First-principles data

[LAK on r²SCAN geometries] low-density a-InGaZnO4 (ρ = 4.75 g/cm³), O atom (bonded to 1 In and 2 Ga; 2.45 Å from the defect) at an O vacancy (charge 0; the missing O was bonded to 1 In and 2 Ga; nearest metals Ga at 1.5 Å, In at 1.9 Å, Ga at 2.7 Å, Zn at 3.2 Å and Zn at 3.3 Å) (remark: such values missed their lab check; a learned potential made the glass): ¹⁷O QCC (C_Q) = 4.94 MHz